Relaxed structures from a DFT study of these cases:
- the reaction Al* + en(g) → Al(en)* (en = ethylenediamine) at a top Al atom (originally bonded to 3 F and 3 O) on fluorinated α-Al2O3(0001), with 10.2 F per nm²
- the reaction Al(en)* + 3 F* → Al vacancy + AlF3(en)(g) (en = ethylenediamine) at a top Al atom (originally bonded to 3 F and 3 O) on fluorinated α-Al2O3(0001), with 10.2 F per nm²
- the reaction Al* + 3 F* → Al vacancy + AlF3(g) at a top Al atom (originally bonded to 3 F and 3 O) on fluorinated α-Al2O3(0001), with 10.2 F per nm²
- the reaction Al* + 3 F* + en(g) → Al vacancy + AlF3(en)(g) (en = ethylenediamine) at a top Al atom (originally bonded to 3 F and 3 O) on fluorinated α-Al2O3(0001), with 10.2 F per nm²
- a top Al atom (originally bonded to 3 F and 3 O) carrying 1 en (en = ethylenediamine) on fluorinated α-Al2O3(0001), with 10.2 F per nm²

They can include metastable forms and reference structures, such as a clean host or a free molecule. Learned potentials proposed many of the starting structures, and made any amorphous part.

A slab (Al56C2F28H8N2O70), relaxed in r2SCAN+rVV10 with the first 42 atoms held:
166
Lattice="12.5758 0 0 -6.2879 10.891 0 0 0 30" pbc="T T F"
F 8.126 1.446 6.001
F 3.639 3.002 6.001
F -0.848 4.56 6
F 7.23 6.113 6.001
F 2.74 7.672 6
F -1.755 9.225 6
F 6.331 10.783 6
Al 0.031 0.167 7.603
Al 8.114 1.724 7.604
Al 3.624 3.28 7.603
Al -0.867 4.836 7.604
Al 7.217 6.391 7.604
Al 2.726 7.947 7.604
Al -1.766 9.503 7.603
F 8.436 0.029 8.319
F 3.944 1.584 8.319
F -0.547 3.14 8.318
F 7.538 4.697 8.318
F 3.046 6.253 8.318
F -1.445 7.808 8.318
F 6.639 9.364 8.318
O 11.106 0.622 8.385
O 1.325 1.072 8.357
O 6.614 2.178 8.385
O 9.409 2.628 8.357
O 2.123 3.734 8.385
O 4.918 4.184 8.357
O -2.368 5.29 8.385
O 0.427 5.74 8.357
O 5.716 6.846 8.385
O -4.065 7.295 8.357
O 1.225 8.402 8.385
O 4.02 8.852 8.357
O -3.267 9.957 8.384
O -0.472 10.407 8.357
Al 5.508 1.033 9.221
Al 1.017 2.589 9.221
Al 9.102 4.145 9.221
Al 4.61 5.701 9.221
Al 0.118 7.257 9.221
Al -4.372 8.813 9.221
Al 3.712 10.369 9.221
Al 2.668 0.476 9.546
Al 10.754 2.029 9.537
Al 6.245 3.58 9.547
Al 1.767 5.132 9.55
Al -2.727 6.695 9.533
Al 5.359 8.249 9.538
Al 0.868 9.808 9.538
O 4.303 0.106 10.47
O 6.818 0.517 10.487
O 9.617 0.906 10.472
O -0.204 1.669 10.471
O 2.323 2.082 10.493
O 5.121 2.45 10.482
O 7.876 3.228 10.457
O 10.411 3.645 10.485
O 0.626 4.011 10.481
O 3.382 4.778 10.469
O 5.913 5.197 10.47
O 8.714 5.571 10.469
O -1.108 6.336 10.465
O 1.421 6.754 10.489
O 4.218 7.126 10.466
O 6.988 7.892 10.455
O -3.06 8.301 10.479
O -0.264 8.684 10.474
O 2.497 9.442 10.468
O 5.017 9.866 10.488
O -4.75 10.241 10.469
Al 0.031 0.013 11.31
Al 8.083 1.572 11.28
Al 3.604 3.117 11.343
Al -0.886 4.686 11.297
Al 7.183 6.234 11.282
Al 2.716 7.78 11.296
Al -1.782 9.347 11.28
Al 0.903 2.594 11.841
Al 8.935 4.179 11.807
Al 4.459 5.687 11.823
Al 0.004 7.244 11.808
Al -4.487 8.81 11.811
Al 3.603 10.358 11.793
Al 5.368 1.043 11.858
O 8.392 0.147 12.637
O 11.198 0.496 12.632
O 9.184 2.537 12.602
O 4.694 4.056 12.622
O 7.426 4.812 12.638
O 0.191 5.606 12.628
O 5.756 6.744 12.603
O 8.303 7.148 12.624
O 1.287 8.3 12.634
O 6.575 9.476 12.608
O -3.168 9.835 12.602
O 1.076 0.964 12.674
O 3.859 1.656 12.675
O 6.695 2.045 12.651
O -0.641 3.22 12.685
O 2.186 3.6 12.662
O -2.324 5.139 12.679
O 2.954 6.36 12.667
O -1.492 7.904 12.651
O 3.801 8.714 12.655
O -0.66 10.274 12.705
Al 10.745 2.071 13.413
Al 5.46 8.353 13.535
Al 0.977 9.904 13.513
Al 2.674 0.509 13.621
Al 6.259 3.67 13.632
Al -2.663 6.787 13.559
Al 1.814 5.19 13.652
Al 8.044 1.631 13.888
Al -0.951 4.65 13.91
Al 7.069 6.242 13.858
Al 2.606 7.775 13.893
Al -1.87 9.309 13.865
Al 3.515 3.072 13.971
Al 6.276 10.872 13.956
F 7.021 0.404 14.706
O 9.651 1.141 14.71
F 5.101 2.738 14.726
O 7.68 3.149 14.744
F 0.574 4.296 14.721
O 6.782 7.769 14.705
O -2.988 8.198 14.709
O 5.089 9.726 14.706
F -2.198 10.773 14.74
O 2.494 1.888 14.799
O 3.19 4.645 14.773
O 5.991 5.146 14.759
F 8.635 5.665 14.752
O -1.348 6.171 14.783
O 1.483 6.693 14.759
F 4.138 7.242 14.837
O 2.281 9.32 14.785
O -4.77 10.431 14.799
O 10.534 3.485 14.917
F -0.33 8.81 14.855
O -0.412 1.467 15.062
Al 3.593 10.335 15.28
Al -4.522 8.771 15.426
Al 4.472 5.544 15.508
Al -0.037 7.101 15.473
Al 8.924 4.002 15.602
Al 1.242 1.632 15.969
Al 10.698 1.941 16.095
H -2.471 5.875 16.582
F 10.297 0.216 16.825
F 9.126 2.633 16.789
F 1.227 3.058 16.881
F -4.417 8.397 17.047
N 9.448 5.245 17.061
F 4.511 5.784 17.135
F -0.211 7.15 17.117
F 0.974 0.568 17.25
H -0.566 4.54 17.249
H 8.687 5.875 17.331
N -1.15 2.599 17.805
H -0.186 2.272 17.926
C -1.113 4.077 18.068
C -2.455 4.757 18.305
H 10.876 2.147 18.534
H 9.426 4.106 18.835
H -2.263 5.63 18.93
H -0.503 4.234 18.959

A slab (Al56C2F28H8N2O70), relaxed in r2SCAN+rVV10 with the first 42 atoms held:
166
Lattice="12.5758 0 0 -6.2879 10.891 0 0 0 30" pbc="T T F"
F 8.126 1.446 6.001
F 3.639 3.002 6.001
F -0.848 4.56 6
F 7.23 6.113 6.001
F 2.74 7.672 6
F -1.755 9.225 6
F 6.331 10.783 6
Al 0.031 0.167 7.603
Al 8.114 1.724 7.604
Al 3.624 3.28 7.603
Al -0.867 4.836 7.604
Al 7.217 6.391 7.604
Al 2.726 7.947 7.604
Al -1.766 9.503 7.603
F 8.436 0.029 8.319
F 3.944 1.584 8.319
F -0.547 3.14 8.318
F 7.538 4.697 8.318
F 3.046 6.253 8.318
F -1.445 7.808 8.318
F 6.639 9.364 8.318
O 11.106 0.622 8.385
O 1.325 1.072 8.357
O 6.614 2.178 8.385
O 9.409 2.628 8.357
O 2.123 3.734 8.385
O 4.918 4.184 8.357
O -2.368 5.29 8.385
O 0.427 5.74 8.357
O 5.716 6.846 8.385
O -4.065 7.295 8.357
O 1.225 8.402 8.385
O 4.02 8.852 8.357
O -3.267 9.957 8.384
O -0.472 10.407 8.357
Al 5.508 1.033 9.221
Al 1.017 2.589 9.221
Al 9.102 4.145 9.221
Al 4.61 5.701 9.221
Al 0.118 7.257 9.221
Al -4.372 8.813 9.221
Al 3.712 10.369 9.221
Al 2.668 0.472 9.546
Al 10.748 2.025 9.543
Al 6.254 3.582 9.546
Al 1.766 5.134 9.542
Al -2.73 6.695 9.538
Al 5.363 8.253 9.538
Al 0.864 9.808 9.541
O 4.303 0.107 10.468
O 6.818 0.516 10.495
O 9.616 0.907 10.48
O -0.206 1.673 10.475
O 2.321 2.085 10.484
O 5.128 2.453 10.473
O 7.881 3.222 10.468
O 10.409 3.636 10.491
O 0.618 4.012 10.48
O 3.386 4.778 10.459
O 5.917 5.202 10.474
O 8.715 5.568 10.468
O -1.104 6.329 10.474
O 1.42 6.742 10.485
O 4.221 7.128 10.457
O 6.988 7.896 10.455
O -3.06 8.301 10.478
O -0.273 8.679 10.471
O 2.496 9.447 10.464
O 5.016 9.872 10.49
O -4.753 10.246 10.473
Al 0.026 0.017 11.321
Al 8.085 1.567 11.312
Al 3.611 3.113 11.3
Al -0.9 4.677 11.296
Al 7.195 6.242 11.293
Al 2.713 7.789 11.276
Al -1.789 9.347 11.289
Al 0.888 2.599 11.82
Al 8.934 4.167 11.82
Al 4.492 5.699 11.803
Al -0.016 7.236 11.812
Al -4.494 8.818 11.82
Al 3.611 10.364 11.807
Al 5.379 1.04 11.858
O 3.861 1.664 12.649
O 9.188 2.524 12.644
O 2.175 3.619 12.636
O 4.699 4.058 12.607
O 7.427 4.812 12.638
O 2.977 6.365 12.632
O 5.761 6.756 12.609
O 8.298 7.162 12.626
O 1.278 8.277 12.593
O 3.804 8.712 12.647
O 6.561 9.488 12.611
O -3.17 9.84 12.602
O 8.405 0.151 12.652
O 11.193 0.51 12.654
O 1.071 0.989 12.674
O 6.704 2.036 12.661
O -0.641 3.222 12.721
O -2.32 5.153 12.653
O 0.204 5.568 12.658
O -1.504 7.898 12.667
O -0.665 10.267 12.702
Al 10.735 2.061 13.491
Al 1.865 5.225 13.545
Al 0.973 9.893 13.487
Al 2.659 0.516 13.631
Al 6.29 3.667 13.633
Al -2.684 6.791 13.609
Al 5.451 8.374 13.561
Al 3.589 3.103 13.882
Al -1.016 4.661 13.895
Al 7.07 6.26 13.874
Al 2.591 7.764 13.863
Al -1.883 9.315 13.882
Al 8.066 1.609 13.952
Al 6.265 10.885 13.972
F 7.009 0.384 14.705
O 2.509 1.983 14.729
F 5.109 2.742 14.711
O 3.167 4.636 14.741
O 5.978 5.151 14.746
F 8.653 5.692 14.69
O 1.47 6.634 14.703
O 6.775 7.785 14.724
O -3.004 8.218 14.739
O 2.221 9.279 14.697
O 5.063 9.772 14.734
F -2.211 10.809 14.723
O 7.658 3.132 14.765
O -1.317 6.166 14.775
F 4.122 7.242 14.824
O -4.779 10.452 14.76
O 9.681 1.11 14.869
O 10.448 3.54 14.883
F 0.555 4.095 14.9
F -0.356 8.796 14.87
O -0.424 1.617 14.995
Al -4.54 8.821 15.434
Al 3.501 10.247 15.354
Al 1.084 2.441 15.487
Al 4.458 5.543 15.498
Al -0.023 7.099 15.478
Al 8.812 4.047 15.678
Al 10.767 2.21 16.194
F 9.159 2.616 16.839
F 8.902 5.05 17.017
F 3.365 10.127 17.018
F 1.165 2.528 17.137
F 4.385 5.73 17.124
F -0.01 7.064 17.123
F -4.584 8.884 17.087
H -0.352 4.303 17.234
N -1.168 3.752 17.48
H -1.948 4.418 17.49
H 10.827 0.195 17.743
H -0.256 0.905 17.711
N 11.319 1.096 17.734
C -0.969 3.236 18.865
H 9.906 1.9 19.041
C 10.992 1.851 18.973
H 0.101 3.186 19.051
H -1.419 3.912 19.592
H 11.372 1.329 19.852

A slab (Al56C2F28H8N2O70), relaxed in r2SCAN+rVV10 with the first 42 atoms held:
166
Lattice="12.5758 0 0 -6.2879 10.891 0 0 0 30" pbc="T T F"
F 8.126 1.446 6.001
F 3.639 3.002 6.001
F -0.848 4.56 6
F 7.23 6.113 6.001
F 2.74 7.672 6
F -1.755 9.225 6
F 6.331 10.783 6
Al 0.031 0.167 7.603
Al 8.114 1.724 7.604
Al 3.624 3.28 7.603
Al -0.867 4.836 7.604
Al 7.217 6.391 7.604
Al 2.726 7.947 7.604
Al -1.766 9.503 7.603
F 8.436 0.029 8.319
F 3.944 1.584 8.319
F -0.547 3.14 8.318
F 7.538 4.697 8.318
F 3.046 6.253 8.318
F -1.445 7.808 8.318
F 6.639 9.364 8.318
O 11.106 0.622 8.385
O 1.325 1.072 8.357
O 6.614 2.178 8.385
O 9.409 2.628 8.357
O 2.123 3.734 8.385
O 4.918 4.184 8.357
O -2.368 5.29 8.385
O 0.427 5.74 8.357
O 5.716 6.846 8.385
O -4.065 7.295 8.357
O 1.225 8.402 8.385
O 4.02 8.852 8.357
O -3.267 9.957 8.384
O -0.472 10.407 8.357
Al 5.508 1.033 9.221
Al 1.017 2.589 9.221
Al 9.102 4.145 9.221
Al 4.61 5.701 9.221
Al 0.118 7.257 9.221
Al -4.372 8.813 9.221
Al 3.712 10.369 9.221
Al 2.67 0.475 9.543
Al 10.752 2.031 9.537
Al 6.249 3.583 9.545
Al 1.764 5.133 9.55
Al -2.728 6.694 9.537
Al 5.36 8.248 9.539
Al 0.867 9.806 9.539
O 4.303 0.104 10.471
O 6.817 0.518 10.489
O 9.617 0.905 10.472
O -0.203 1.669 10.469
O 2.324 2.081 10.487
O 5.124 2.452 10.476
O 7.875 3.229 10.455
O 10.412 3.643 10.484
O 0.621 4.01 10.482
O 3.383 4.778 10.466
O 5.912 5.199 10.475
O 8.713 5.572 10.471
O -1.109 6.337 10.467
O 1.421 6.751 10.488
O 4.219 7.126 10.467
O 6.986 7.894 10.459
O -3.061 8.304 10.481
O -0.265 8.683 10.476
O 2.498 9.441 10.467
O 5.019 9.865 10.491
O -4.749 10.241 10.468
Al 0.033 0.015 11.298
Al 8.084 1.574 11.284
Al 3.607 3.119 11.321
Al -0.895 4.687 11.308
Al 7.185 6.236 11.296
Al 2.713 7.778 11.294
Al -1.781 9.344 11.287
Al 0.894 2.598 11.836
Al 8.932 4.185 11.812
Al 4.47 5.689 11.822
Al -0.009 7.241 11.817
Al -4.482 8.803 11.811
Al 3.6 10.356 11.795
Al 5.381 1.04 11.851
O 8.39 0.142 12.634
O 11.201 0.504 12.626
O 9.173 2.536 12.595
O 2.184 3.599 12.65
O 4.691 4.055 12.627
O 7.421 4.812 12.638
O 0.194 5.596 12.626
O 5.762 6.745 12.615
O 8.302 7.154 12.625
O 1.286 8.293 12.63
O 6.589 9.484 12.621
O -3.178 9.843 12.61
O 1.08 0.965 12.667
O 3.867 1.661 12.652
O 6.693 2.043 12.655
O -0.641 3.215 12.697
O -2.317 5.135 12.674
O 2.962 6.354 12.665
O -1.506 7.904 12.661
O 3.804 8.708 12.655
O -0.663 10.272 12.706
Al 10.721 2.084 13.406
Al 5.47 8.347 13.535
Al 0.975 9.897 13.514
Al 2.69 0.524 13.576
Al 6.276 3.672 13.644
Al 1.799 5.194 13.615
Al -2.676 6.776 13.614
Al 8.045 1.63 13.899
Al 3.531 3.077 13.927
Al -0.978 4.646 13.934
Al 7.095 6.245 13.885
Al 2.603 7.766 13.891
Al -1.871 9.305 13.875
Al 6.253 10.874 13.927
F 7.023 0.396 14.707
O 9.666 1.117 14.689
F 5.094 2.743 14.728
F 0.568 4.277 14.739
F 8.67 5.683 14.699
O 1.481 6.673 14.74
O 6.794 7.784 14.716
O -3.008 8.228 14.725
O 5.09 9.72 14.692
F -2.206 10.785 14.728
O 2.514 1.894 14.774
O 7.684 3.141 14.752
O 3.162 4.623 14.775
O 5.984 5.153 14.76
O -1.327 6.182 14.776
O 2.276 9.305 14.78
O 10.522 3.47 14.928
F 4.132 7.228 14.859
F -0.334 8.808 14.861
O -4.793 10.518 14.865
O -0.383 1.44 15.093
Al 3.59 10.315 15.273
Al 4.462 5.533 15.496
Al -0.03 7.093 15.492
Al -4.528 8.795 15.459
Al 8.883 3.996 15.701
Al 1.291 1.375 15.902
Al 10.701 1.914 16.086
H 1.885 3.839 16.258
F 10.31 0.157 16.812
F 9.178 2.524 16.793
N 1.751 3.102 16.952
F 8.934 4.979 17.037
H -0.663 4.373 17.077
F 4.311 5.615 17.135
F 0.027 7.143 17.137
F -4.501 8.757 17.103
H 2.705 2.874 17.232
F 1.044 0.614 17.389
N -1.016 2.396 17.786
C -0.417 3.765 17.949
H -0.312 1.681 18.013
C 1.075 3.668 18.145
H 1.474 4.661 18.363
H 10.808 2.288 18.461
H -0.87 4.258 18.807
H 1.294 3.018 18.995

A slab (Al56C2F28H8N2O70), relaxed in r2SCAN+rVV10 with the first 42 atoms held:
166
Lattice="12.5758 0 0 -6.2879 10.891 0 0 0 30" pbc="T T F"
F 8.126 1.446 6.001
F 3.639 3.002 6.001
F -0.848 4.56 6
F 7.23 6.113 6.001
F 2.74 7.672 6
F -1.755 9.225 6
F 6.331 10.783 6
Al 0.031 0.167 7.603
Al 8.114 1.724 7.604
Al 3.624 3.28 7.603
Al -0.867 4.836 7.604
Al 7.217 6.391 7.604
Al 2.726 7.947 7.604
Al -1.766 9.503 7.603
F 8.436 0.029 8.319
F 3.944 1.584 8.319
F -0.547 3.14 8.318
F 7.538 4.697 8.318
F 3.046 6.253 8.318
F -1.445 7.808 8.318
F 6.639 9.364 8.318
O 11.106 0.622 8.385
O 1.325 1.072 8.357
O 6.614 2.178 8.385
O 9.409 2.628 8.357
O 2.123 3.734 8.385
O 4.918 4.184 8.357
O -2.368 5.29 8.385
O 0.427 5.74 8.357
O 5.716 6.846 8.385
O -4.065 7.295 8.357
O 1.225 8.402 8.385
O 4.02 8.852 8.357
O -3.267 9.957 8.384
O -0.472 10.407 8.357
Al 5.508 1.033 9.221
Al 1.017 2.589 9.221
Al 9.102 4.145 9.221
Al 4.61 5.701 9.221
Al 0.118 7.257 9.221
Al -4.372 8.813 9.221
Al 3.712 10.369 9.221
Al 2.671 0.476 9.542
Al 10.749 2.029 9.539
Al 6.252 3.582 9.547
Al 1.766 5.133 9.547
Al -2.729 6.694 9.536
Al 5.358 8.247 9.539
Al 0.867 9.807 9.538
O 4.302 0.105 10.471
O 6.818 0.52 10.498
O 9.619 0.907 10.477
O -0.202 1.669 10.469
O 2.325 2.082 10.491
O 5.129 2.452 10.477
O 7.88 3.224 10.464
O 10.41 3.639 10.484
O 0.623 4.008 10.48
O 3.385 4.777 10.465
O 5.914 5.199 10.473
O 8.712 5.571 10.468
O -1.109 6.336 10.464
O 1.42 6.747 10.477
O 4.218 7.125 10.462
O 6.984 7.896 10.46
O -3.065 8.305 10.482
O -0.272 8.683 10.468
O 2.497 9.446 10.461
O 5.021 9.869 10.492
O -4.752 10.242 10.472
Al 0.03 0.02 11.293
Al 8.09 1.574 11.311
Al 3.612 3.122 11.324
Al -0.896 4.682 11.296
Al 7.185 6.232 11.292
Al 2.708 7.779 11.282
Al -1.782 9.345 11.283
Al 5.4 1.048 11.849
Al 0.895 2.606 11.84
Al 8.938 4.177 11.815
Al 4.467 5.692 11.824
Al -0.015 7.235 11.809
Al -4.496 8.803 11.811
Al 3.602 10.358 11.8
O 8.404 0.156 12.643
O 11.194 0.518 12.642
O 3.881 1.671 12.642
O 9.178 2.531 12.626
O 4.7 4.057 12.625
O 7.427 4.809 12.638
O 0.198 5.59 12.621
O 5.76 6.748 12.615
O 8.297 7.158 12.627
O 1.273 8.286 12.589
O 3.803 8.707 12.635
O 6.574 9.482 12.639
O -3.189 9.844 12.611
O 1.081 0.963 12.672
O 6.709 2.041 12.673
O -0.637 3.206 12.694
O 2.192 3.6 12.657
O -2.313 5.144 12.651
O 2.954 6.351 12.655
O -1.514 7.908 12.658
O -0.67 10.273 12.705
Al 2.716 0.549 13.515
Al 10.713 2.09 13.46
Al 0.977 9.899 13.485
Al 1.813 5.189 13.643
Al -2.677 6.773 13.601
Al 5.432 8.342 13.564
Al 6.291 3.664 13.651
Al 3.552 3.111 13.941
Al -0.95 4.666 13.894
Al 7.084 6.246 13.872
Al 2.582 7.762 13.86
Al -1.875 9.303 13.88
Al 6.2 10.86 13.909
Al 8.077 1.614 13.958
F 7.015 0.39 14.706
F 5.109 2.738 14.723
F 8.663 5.686 14.685
O 1.47 6.677 14.73
O 6.782 7.778 14.73
O -3.021 8.225 14.733
O 2.229 9.292 14.686
O 5.055 9.74 14.718
F -2.237 10.79 14.716
O 9.708 1.111 14.827
O 2.53 1.919 14.76
O 7.697 3.142 14.784
O 10.527 3.496 14.844
F 0.575 4.273 14.755
O 3.19 4.652 14.778
O 5.995 5.15 14.758
O -1.33 6.183 14.757
F 4.142 7.251 14.807
F -0.369 8.801 14.877
O -4.82 10.51 14.878
O -0.331 1.46 15.118
Al 3.508 10.263 15.345
Al 4.48 5.559 15.507
Al -0.036 7.096 15.489
Al -4.539 8.774 15.454
Al 8.915 4.025 15.67
Al 1.347 1.224 15.754
Al 10.936 2.21 16.19
F 9.311 2.642 16.829
H 0.072 4.1 16.885
F 9.158 5.063 16.967
F 3.379 10.165 17.008
F 4.45 5.801 17.129
F -0.049 7.073 17.134
F -4.579 8.951 17.097
N -0.778 3.71 17.283
H -1.46 4.477 17.269
F 1.373 1.379 17.399
H 12.121 0.715 17.922
N 11.213 1.175 17.88
H 10.507 0.438 17.957
C -0.541 3.31 18.699
H 0.499 3.008 18.792
C 11.124 2.136 19.011
H 10.086 2.458 19.088
H -0.729 4.145 19.372
H 11.414 1.661 19.948
